Calculated properties

Formula, Symmetry, Theory, Result
Ba2InSb2, Cmc21, r2SCAN+rVV10, "real permittivity ε′ at 633 nm 10; optical dielectric constant (imaginary part, 633 nm) 7.2"
TiPdZn, No. 194, r2SCAN, EFG tensor eigenvalue Vzz for Ti 1.42 ×10²¹ V/m²; asymmetry parameter of the electric field gradient at Ti 0.05; abs(CQ) for Ti 8.46 MHz; frequency of the uppermost Ti NQR line 1.81 MHz; EFG tensor eigenvalue Vzz for Pd 7.42 ×10²¹ V/m²; asymmetry parameter of the electric field gradient at Pd 0.02